orthorhombic CaH(NH2) (P212121)
functional: G₀W₀@r2SCAN
lowest direct E_g^QP (G0W0 from r2SCAN): 5.82 eV
G₀W₀/r²SCAN gap difference E_g(direct) − E_g(fundamental): 0.02 eV

trigonal La2GeI2 (P-3m1), start: r²SCAN
functional: G₀W₀@r2SCAN
lowest direct E_g^QP (G0W0 from r2SCAN): 0.67 eV
G₀W₀/r²SCAN gap difference E_g(direct) − E_g(fundamental): 0.11 eV

tetragonal SrPb4Te5 (I4/mmm), start: r²SCAN
functional: G₀W₀@r2SCAN
lowest direct E_g^QP (G0W0 from r2SCAN): 1.59 eV
G₀W₀/r²SCAN gap difference E_g(direct) − E_g(fundamental): 0.00 eV

cubic BaSrYNbO6 (F-43m)
functional: G₀W₀@r2SCAN
lowest direct E_g^QP (G0W0 from r2SCAN): 4.97 eV
G₀W₀/r²SCAN gap difference E_g(direct) − E_g(fundamental): 0.00 eV

TlPO2F2 (P-1), start: r²SCAN
functional: G₀W₀@r2SCAN
lowest direct E_g^QP (G0W0 from r2SCAN): 7.25 eV
G₀W₀/r²SCAN gap difference E_g(direct) − E_g(fundamental): 0.00 eV

rhombohedral Li4BeN2 (R-3m), start: r²SCAN
functional: G₀W₀@r2SCAN
lowest direct E_g^QP (G0W0 from r2SCAN): 4.28 eV
G₀W₀/r²SCAN gap difference E_g(direct) − E_g(fundamental): 0.63 eV

triclinic Os2SbAsTe2 (P-1), start: r²SCAN
functional: G₀W₀@r2SCAN
lowest direct E_g^QP (G0W0 from r2SCAN): 1.45 eV
G₀W₀/r²SCAN gap difference E_g(direct) − E_g(fundamental): 0.18 eV

CrVO4-type AlPO4
functional: G₀W₀@r2SCAN
lowest direct E_g^QP (G0W0 from r2SCAN): 9.09 eV
G₀W₀/r²SCAN gap difference E_g(direct) − E_g(fundamental): 0.10 eV